{"formula": "NbTeS4", "sg": "P21/c", "xc": "DFT-r2SCAN", "average volume per atom [Å³ per atom]": 26.9}
{"formula": "ThV(BO3)2", "sg": "R-3", "xc": "r²SCAN+U", "maximum local moment m_max [μ_B]": 2.30, "J_s [T]": 0.00, "energy advantage of parallel spin alignment over the best alternative arrangement [meV per magnetic atom]": -1}
{"formula": "Ca3Sc4O8", "sg": "R-3m", "xc": "DFT-r2SCAN", "smallest principal plasma frequency ħω_p [eV]": 3.53, "principal plasma energy ratio ħω_p,mid/ħω_p,max": 1, "solar absorptivity of a planar surface [%]": 52, "luminous transmittance in daylight (10 nm film) [%]": 95, "quasi-static Q_LSPR (−ε_1/ε_2) at 633 nm": 0.55, "spectral reflectance at 633 nm [%]": 34}
{"formula": "Zr2NbReC4", "sg": "P63/mmc", "xc": "DFT-r2SCAN", "ρ_calc [g/cc]": 9.08, "energy relative to competing phases [meV per atom]": 137, "E_coh [eV atom⁻¹]": 7.50, "DOS(E_F) [per eV per atom]": 0.26}
{"formula": "ZrCoP", "sg": "Pnma", "xc": "DFT-PBEsol", "calculated band gap [eV]": 0.00}
{"formula": "SrPtSb2", "sg": "Cmcm", "xc": "phonons alone in r²SCAN, at 300 K", "electron MFP at 300 K from r²SCAN [nm]": 6.6}
{"formula": "PbSnGe2Te4", "sg": "R3m", "case": "temperature: 900, bands: hse06, carriers: electrons, doping: 19", "xc": "strained cells' levels (r²SCAN, without spin-orbit coupling)", "electron deformation potential [eV]": 2.3}
{"formula": "SiAs4S4", "sg": "I-4", "case": "carriers: holes", "xc": "PBEsol, with the gap widened to HSE06's", "high-frequency dielectric constant with the band gap corrected to the HSE06 value": 6.6, "static relative permittivity ε_r with the bandgap opened to match HSE06": 9.0}
{"formula": "Mn3GeO8", "sg": "Cmmm", "xc": "DFT-HSE06", "net magnetic moment μ [μB per atom]": 0.00}
{"formula": "Y3ScSi4O14", "sg": "P2", "case": "(31-1) surface", "xc": "DFT-r2SCAN", "specific surface energy [J m⁻²]": 1.34}
{"formula": "SrLa2O4", "sg": "Fd-3m", "xc": "DFT-HSE06", "lattice contribution to the thermal conductivity at 300 K, maximum over all directions (Boltzmann transport, HSE06) [W/(m·K)]": 7.82}
{"formula": "Ir3AlSi3", "sg": "P41212", "xc": "DFT-r2SCAN", "net magnetic moment μ [μB per atom]": 0.00}